Computed values

LAK on r2SCAN geometries predicts that a Ga atom (bonded to 4 O; to 5 O without the defect; 2.05 Å from the defect) at an O vacancy (charge +2; the missing O was bonded to 1 In and 2 Ga; nearest metals Ga at 2.1 Å, Ga at 2.4 Å, In at 2.5 Å, Ga at 3.6 Å and Ga at 3.6 Å) in amorphous oxide of In and Ga in the atomic ratio 1:5 (remark: such values missed their lab check; a learned potential made the glass; includes a lasting rearrangement of the glass) has a ⁷¹Ga C_Q of -8.7 MHz. LAK on r2SCAN geometries gives a Ga atom (bonded to 4 O; 3.97 Å from the defect) (the higher in coupling of 2 such) at an O vacancy (charge 0; the missing O was bonded to 3 Ga and 1 Zn; nearest metals Ga at 1.6 Å, Ga at 1.8 Å, Ga at 2.1 Å, Zn at 2.7 Å and Ga at 3.5 Å) in amorphous oxide of Ga and Zn in the atomic ratio 5:1 (remark: such values missed their lab check; a learned potential made the glass) a ⁷¹Ga C_Q of 24.3 MHz. HSE06 on r2SCAN geometries gives a Ga atom (bonded to 5 O; 3.65 Å from the defect) at interstitial H (charge -1; as a hydroxyl; nearest metals Ga at 2.4 Å, Ga at 2.5 Å, In at 2.5 Å, Ga at 3.3 Å and Ga at 3.5 Å) in amorphous oxide with a metal composition of In:Ga:Zn = 1:4:1 (remark: such values missed their lab check; a learned potential made the glass; the structure isn't a minimum in HSE06; metals trap two of the electrons, and in HSE06 such forms are almost never as stable as charge +1; includes a lasting rearrangement of the glass) a ⁷¹Ga C_Q of 15.1 MHz. r2SCAN predicts that a Ga atom (bonded to 4 O; 3.88 Å from the defect) at an O vacancy (charge +2; the missing O was bonded to 1 In, 1 Ga and 1 Zn; nearest metals In at 2.2 Å, Ga at 2.5 Å, Zn at 2.7 Å, Zn at 2.7 Å and In at 3.5 Å) in amorphous oxide with a metal composition of In:Ga:Zn = 3:2:1 (remark: such values missed their lab check; a learned potential made the glass) has a ⁷¹Ga C_Q of -10.9 MHz and a quadrupole asymmetry parameter η of 0.86. LAK on r2SCAN geometries gives a Ga atom (with a share of the trapped electrons; neighbours O at 1.81, 1.85, 1.87 and 1.94 Å; nearest metal Ga at 2.77 Å; 3.61 Å from the defect) at an O vacancy (charge 0; the missing O was bonded to 3 Ga; nearest metals Ga at 2.1 Å, Ga at 2.1 Å, Ga at 2.3 Å, Ga at 3.0 Å and Ga at 3.2 Å) in amorphous-phase Ga2O3 (remark: such values missed their lab check; a learned potential made the glass) a ⁷¹Ga C_Q of 21.4 MHz and a quadrupole asymmetry parameter η of 0.47. LAK on r2SCAN geometries gives a Ga atom (neighbours O at 1.82, 1.88 and 1.94 Å; H at 1.60 Å; nearest metal Zn at 3.15 Å; 1.6 Å from the defect) at an O vacancy holding one H (charge +1; as H on metal; the missing O was bonded to 1 In, 1 Ga and 1 Zn; nearest metals Ga at 1.8 Å, Zn at 2.3 Å, In at 2.6 Å, Ga at 3.2 Å and Zn at 3.3 Å) in amorphous oxide with a metal composition of In:Ga:Zn = 1:2:1 (remark: such values missed their lab check; a learned potential made the glass) a ⁷¹Ga C_Q of -17.6 MHz and a quadrupole asymmetry parameter η of 0.66. r2SCAN predicts that a Ga atom (bonded to 5 O; 3.22 Å from the defect) at an O vacancy holding one H (charge -1; as H on metal; the missing O was bonded to 1 In and 2 Ga; nearest metals Ga at 1.7 Å, Ga at 1.9 Å, In at 2.2 Å, In at 3.2 Å and Ga at 3.5 Å) in amorphous oxide of In and Ga in the atomic ratio 1:2 (remark: such values missed their lab check; a learned potential made the glass; the structure isn't a minimum in HSE06; metals trap two of the electrons, and in HSE06 such forms are almost never as stable as charge +1) has a ⁷¹Ga C_Q of 17.2 MHz and a quadrupole asymmetry parameter η of 0.52. r2SCAN gives a Ga atom (bonded to 4 O; 2.81 Å from the defect) at an O vacancy (charge +2; the missing O was bonded to 3 In; nearest metals In at 2.7 Å, In at 2.7 Å, Ga at 2.8 Å, In at 2.9 Å and In at 3.2 Å) in amorphous oxide of In and Ga in the atomic ratio 1:1 (remark: such values missed their lab check; a learned potential made the glass) a ⁷¹Ga C_Q of -16.5 MHz and a quadrupole asymmetry parameter η of 0.88. r2SCAN gives a Ga atom (with a share of the trapped electrons; neighbours O at 1.88, 2.00, 2.08 and 2.13 Å; nearest metal In at 2.86 Å; 1.88 Å from the defect) at an O vacancy holding one H (charge -1; as H on metal; the missing O was bonded to 2 In and 1 Ga; nearest metals In at 1.9 Å, Ga at 1.9 Å, In at 2.4 Å, Zn at 2.6 Å and Zn at 3.3 Å) in amorphous oxide with a metal composition of In:Ga:Zn = 2:1:3 (remark: such values missed their lab check; a learned potential made the glass; it may ionize in a larger cell; metals trap two of the electrons, and in HSE06 such forms are almost never as stable as charge +1; the sign means little, as η is near 1) a ⁷¹Ga C_Q of -14.9 MHz and a quadrupole asymmetry parameter η of 0.76. LAK on r2SCAN geometries predicts that a Ga atom (bonded to 5 O; to 4 O without the defect; 3.58 Å from the defect) at an O vacancy (charge +2; the missing O was bonded to 2 Ga and 1 Zn; nearest metals Ga at 1.9 Å, Ga at 2.2 Å, Zn at 2.5 Å, Ga at 3.4 Å and Ga at 3.5 Å) in amorphous oxide of Ga and Zn in the atomic ratio 2:1 (remark: such values missed their lab check; a learned potential made the glass) has a ⁷¹Ga C_Q of -16.2 MHz. r2SCAN gives a Ga atom (bonded to 5 O at 1.88 to 2.10 Å) in amorphous oxide with a metal composition of In:Ga:Zn = 2:3:1 (pristine, quenched model 4) (remark: such values missed their lab check; a learned potential made the glass) a ⁷¹Ga C_Q of 19.7 MHz and a quadrupole asymmetry parameter η of 0.50. LAK on r2SCAN geometries gives a Ga atom (bonded to 4 O; 3.12 Å from the defect) at interstitial H (charge -1; as H on metal; nearest metals Ga at 1.5 Å, Ga at 2.6 Å, Zn at 2.9 Å, Zn at 3.0 Å and Ga at 3.1 Å) in amorphous oxide of Ga and Zn in the atomic ratio 1:2 (remark: such values missed their lab check; a learned potential made the glass; usually not the lowest form at this charge; includes a lasting rearrangement of the glass; the sign means little, as η is near 1) a ⁷¹Ga C_Q of 12.7 MHz. r2SCAN gives a Ga atom (bonded to 4 O; 2.44 Å from the defect) at an O vacancy (charge 0; the missing O was bonded to 2 In and 1 Ga; nearest metals In at 1.4 Å, In at 2.3 Å, Ga at 2.4 Å, In at 3.1 Å and Zn at 3.2 Å) in amorphous InGaZnO4 generated with a cooling rate of 3 K/ps (remark: such values missed their lab check; a learned potential made the glass) a ⁷¹Ga C_Q of -28.6 MHz and a quadrupole asymmetry parameter η of 0.82. HSE06 on r2SCAN geometries predicts that a Ga atom (bonded to 5 O at 1.83 to 2.12 Å) in amorphous oxide of Ga and Zn in the atomic ratio 1:1 (pristine, quenched model 3) (remark: such values missed their lab check; a learned potential made the glass) has a ⁷¹Ga C_Q of 14.7 MHz. r2SCAN predicts that a Ga atom (bonded to 5 O at 1.86 to 2.08 Å) (the lower in coupling of 2 such) in amorphous oxide of In and Ga in the atomic ratio 2:1 (pristine, quenched model 4) (remark: such values missed their lab check; a learned potential made the glass) has a ⁷¹Ga C_Q of -25.1 MHz and a quadrupole asymmetry parameter η of 0.63. HSE06 on r2SCAN geometries gives a Ga atom (bonded to 4 O; 3.97 Å from the defect) at interstitial H (charge -1; as a hydroxyl; nearest metals Zn at 2.5 Å, Ga at 2.5 Å, Zn at 2.6 Å, Ga at 2.7 Å and Zn at 2.8 Å) in amorphous oxide with a metal composition of In:Ga:Zn = 1:1:2 (remark: such values missed their lab check; a learned potential made the glass; metals trap two of the electrons, and in HSE06 such forms are almost never as stable as charge +1; includes a lasting rearrangement of the glass) a ⁷¹Ga C_Q of 13.7 MHz.